NbTi3Si4 (Pmmm), neutral Nb vacancy, 32-atom cell | DFT-PBEsol | density of states within about 0.4 eV of the Fermi energy 0.657 states/eV per atom